Simulation summary

We ran PBE+D3(BJ) on a 2D sheet of BiSbSeTe2 [C2/m] (thickness of 2 layers) and found that its theoretical Eg is 0.46 eV.
When the (0001) facet of β-Si3N4 (4.4 Å thick layer) is calculated with HSE06@PBE, the theoretical Eg is 2.66 eV. In experiments on bulk Si3N4 (amorphous), the band gap is 5.0 eV (stoichiometric).
When TiZrMgO5 [Amm2] is calculated with r²SCANh, the theoretical Eg is 4.34 eV.
When the (111) facet of antifluorite PtK2Cl6 (5.8 Å thick layer) is calculated with DFT-LDA, the theoretical Eg is 1.94 eV.
We ran PBE0@PBE on the (010) facet of GaAl3P4 [Cm] (5.8 Å thick layer) and found that its theoretical Eg is 2.60 eV.
When a slab cut parallel to the (110) plane of InAs (t ≈ 11 Å, outermost As atoms replaced with Sb) is calculated with SCAN, the theoretical Eg is 0.55 eV.
We ran vdW-DF-cx on a sheet of YCl [R-3m] (1 layer) and found that its theoretical Eg is 0.00 eV.
We ran GLLB-SC on the (010) surface of GeSi7 [Cmm2] (4.7 Å film, hydrogen-capped) and found that its theoretical Eg is 1.69 eV.
When the (110) facet of GaSb (11.0 Å thick layer) is calculated with SCAN, the theoretical Eg is 0.50 eV. As measured, bulk GaSb (sphalerite, F-43m) has a band gap of 0.72 eV.
When the (100) facet of CdZn2S3 [Cmc2_1] (17.8 Å thick layer) is calculated with HSE06@PBE, the theoretical Eg is 3.11 eV.
We ran HSE06@PBE on Mg2HgZnS4 [Pm] and found that its theoretical Eg is 2.35 eV.
When a 2D sheet of SbI3 is calculated with r²SCAN, the theoretical Eg is 2.45 eV.